Formula; Space group; Theory; Result
CH2N4; P1; r²SCAN+rVV10; electron effective mass 2.10 electron masses
bismuth niobium telluride BiNb6Te8; P-3; r²SCAN; formation energy -0.44 eV per atom